Computed values

Q: What does HISS give for an O vacancy near the interface of amorphous Al2O3 on amorphous In3GaZn2O8 (4.2 Å into the amorphous Al2O3 from interface 2, at a site bonded to 3 Al) (remark: one site in one model; one charge is only metastable; the same calculation in HSE06 missed its lab check)?
A: The thermodynamic charge-state transition energy (+1/0) measured from the valence band top of amorphous In3GaZn2O8 is 3.90 eV.

Task: estimate the HISS result for interstitial O near the interface of amorphous HfO2 on amorphous In3GaZn2O8 (1.8 Å into the amorphous In3GaZn2O8 from interface 1, bonded to 1 Hf + 1 O at charge +2, bonded to 1 Hf + 2 Zn at charge -2) (remark: one site in one model; a metastable level in HSE06; its depth differs with its charge; the same calculation in HSE06 missed its lab check).
Answer: thermodynamic charge-state transition energy (-1/-2) measured from the valence band top of amorphous In3GaZn2O8 1.74 eV